Simulation summary

compound; symmetry; theory; result
O3 Pt1 Sr1; Cmcm, No. 63; DD-RSH-CAM; calculated energy band gap 3.69 eV
As1 Bi1 Ca2 K2; P4mm, No. 99; GGA-PBEsol; atomic volume 36.0 Å³ per atom